DFT results

bare W(110), surface W atom (bonded to 10 W, and to Si of the adsorbate; 0.1 Å above the adsorbate-free surface's top heavy atom) beside the adsorbed product of the step SiH2Cl2 → SiH2Cl* + Cl*, coverage 0.88 per nm² | r2SCAN ΔSCF on r2SCAN+rVV10 geometries (remark: its lab check passed, but had no case like this; the product may have lower forms) | core-level W 4f7/2 binding energy (from the Fermi level, calibrated to one measured line) 31.11 eV | core-level W 4f7/2 binding-energy shift (relative to the substrate's own line) -0.28 eV | initial-state part of the W 4f7/2 shift (relative to the substrate's own line) -0.13 eV | final-state (screening) part of the W 4f7/2 shift (relative to the substrate's own line) -0.15 eV